Within r2SCAN+rVV10, TeO2 (I41/a) is found to have a shear modulus of 25 GPa and a Young's modulus E of 63 GPa. As measured, TeO2 (P41212) has a Young's modulus of 45 GPa. As measured, TeO2 (tetragonal, P41212) has a shear modulus of 18.99 GPa (298 K, Hill average from single-crystal constants, ultrasonic pulse).
Within r2SCAN, N₄O₄Ti₆Tl (#11) is found to have a V/N of 11.9 A^3/atom.
Within r2SCAN, Bi₆Ca₃Pb₃Te₁₆ (#166) is found to have a crystallographic density Dx of 6.84 g/cm^3, an energy above the lowest-energy combination of other phases of 63 meV/atom, an E_coh per atom of 2.91 eV/atom and a DOS at the Fermi level of 0.65 per eV per atom.
Ag₃Ge₄KS₁₂Si₃ (#218) was studied in r2SCAN+rVV10, where its V/N equals 22.2 A^3/atom.
F₆H₄KY₃ (#225) was studied in HSE06, where its heat of formation equals -2.69 eV/atom.
the (110) BKO₅Te surface (#33) was studied in r2SCAN (remark: may be polar), where its surface energy σ equals 0.93 J m⁻².
Hf₂N₃O₂Ta (#63) was studied in HSE06, where its theoretical Eg^dir equals 3.04 eV, its theoretical Eg (with SOC) equals 3.05 eV, its crystallographic density Dx equals 9.44 g/cm^3 and its energy above the lowest-energy combination of other phases equals 9 meV/atom.
Within r2SCAN+rVV10, Al₂MgN₄Si (#31) is found to have a compression modulus of 201 GPa.
Within r2SCAN, PbTcO3 (Imma) is found to have a V/N of 12.6 A^3/atom.
Within r2SCAN+U, FeLiO₄Ti (#62) is found to have a crystallographic density Dx of 3.82 g/cm^3 and an energy above the lowest-energy combination of other phases of 107 meV/atom.
GeSe₃Tb (#148) was studied in r2SCAN+D4, where its E_exfol equals 13.3 meV/Å^2 and its exfoliation energy without dispersion correction equals 3.9 meV/Å^2.
Within the RPA on parting layers (on PBEsol's orbitals, with r2SCAN+rVV10's spacing and relaxation), LiHCO3 (P-1) is found to have a RPA interlayer binding energy of 46.7 meV/Å^2.
Ga3Al5O12 (Cm) was studied in r2SCAN, where its net magnetization equals 0.00 μB per atom.
Within r2SCAN+rVV10, Be8Hf9Te8 (Pmm2) is found to have a heat of formation of -0.57 eV/atom.
Within r2SCAN, CuNi₃ (#166) is found to have a V/N of 10.7 A^3/atom.
Within r2SCAN, Chevrel-phase YMo6S8 (R-3) is found to have a heat of formation of -1.06 eV/atom.
VNiB3 (Cmcm) was studied in r2SCAN, where its V/N equals 7.8 A^3/atom.
CoFeN₂ (#122) was studied in r2SCAN, where its largest atomic magnetic moment equals 2.67 μB, its saturation magnetisation μ_0M_s equals 0.00 T and its unsigned degree of spin polarisation at EF equals 0.00 %.
the (001) Ba₂O₅Ti surface (#19) was studied in r2SCAN, where its surface energy σ equals 0.55 J m⁻².
ClEu₆F₁₃ (#11) was studied in r2SCAN (remark: the magnetic order is undecided), where its largest atomic magnetic moment equals 6.51 μB, its saturation magnetisation μ_0M_s equals 1.56 T and its energy gain of the FM state over the most stable alternative spin configuration equals 0.0 meV per magnetic atom.
Al2S3 (Pbcn) was studied in PBEsol, where its theoretical energy band gap equals 2.77 eV. Experiment gives Al2S3 (wurtzite) a band gap of 4.1 eV (298 K).
Within PBEsol, AuNb₃ (#129) is found to have a shear modulus of 43 GPa and a Young's modulus E of 120 GPa.
Within r2SCAN, Ge₃Th₄ (#220) is found to have a crystallographic density Dx of 10.06 g/cm^3, an E_coh per atom of 5.82 eV/atom and a DOS at the Fermi level of 0.753 per eV per atom.
Within r2SCAN, the (001) Ruddlesden-Popper barium orthoplumbate surface (#139) is found to have a surface energy σ of 0.63 J m⁻².